Al2 Co1 in P4/mmm, tetragonal, zinc at the aluminum position, site fraction 1/16; BEEF-vdW; electronic DOS in a window of about ±0.4 eV centered on the Fermi energy 0.439 states/eV per atom
Mo1 Te8 V1 W2 in Pmm2, orthorhombic, iron at the tungsten position (site 1 of 2), site fraction 1/4; r2SCAN+rVV10; electronic DOS in a window of about ±0.4 eV centered on the Fermi energy 0.293 states/eV per atom; spin polarisation of the electronic states near the Fermi level 14.30 %; cell spin magnetic moment 2.274 μB; highest spin magnetic moment among all atomic sites 2.394 μB
Ge3 La2 Rh4 Si1 in P-4m2, tetragonal, neutral germanium-site vacancy (5-fold site), 30-site supercell; PBEsol; electronic DOS in a window of about ±0.4 eV centered on the Fermi energy 0.583 states/eV per atom
SrIn5 in P6/mmm; PBEsol (remark: doubtful); electronic DOS in a window of about ±0.4 eV centered on the Fermi energy 0.545 states/eV per atom
Al9 Mg5 in R-3m, rhombohedral, neutral magnesium-on-aluminum antisite (site 2 of 3), 56-site supercell; r²SCAN; electronic DOS in a window of about ±0.4 eV centered on the Fermi energy 0.392 states/eV per atom
Hg1 In4 Te3 in P2/c, monoclinic, neutral mercury-on-indium antisite (next to 2 Hg and 4 Te), 32-site supercell; r²SCAN; electronic DOS in a window of about ±0.4 eV centered on the Fermi energy 0.347 states/eV per atom
Ag1 Br3 Cl1 Rb2 in Amm2, orthorhombic; optB86b-vdW; electronic DOS in a window of about ±0.4 eV centered on the Fermi energy 0.336 states/eV per atom
Cu1 Rh3 Y2 in R-3m, rhombohedral, neutral rhodium-site vacancy, 24-site supercell; r²SCAN; electronic DOS in a window of about ±0.4 eV centered on the Fermi energy 0.685 states/eV per atom